r2SCAN with HSE06 band edges predicts that As on N's site in alpha-Si3N4 in P31c (site 6c at 0.0 0.69 0.04) (remark: further charges may be stable) has a zero phonon line (electron capture at charge +1) of 4.79 eV, a relaxation energy (electron capture at charge +1) of 0.78 eV, a mean phonon energy (electron capture at charge +1) of 79 meV, a lower bound on the Huang Rhys factor (electron capture at charge +1) of 9.9, a classical barrier to nonradiative capture (electron capture at charge +1) of 5.11 eV and an emission peak if radiative (electron capture at charge +1) of 4.00 eV. r2SCAN+rVV10 with HSE06 band edges gives Va_Te in AlCdSbTe in R3m, No. 160 (remark: further charges may be stable) a zero phonon line (hole capture at charge -2) of 1.28 eV, a relaxation energy (hole capture at charge -2) of 0.16 eV, a mean phonon energy (hole capture at charge -2) of 19 meV, a lower bound on the Huang Rhys factor (hole capture at charge -2) of 8.2, a classical barrier to nonradiative capture (hole capture at charge -2) of 1.96 eV and an emission peak if radiative (hole capture at charge -2) of 1.12 eV.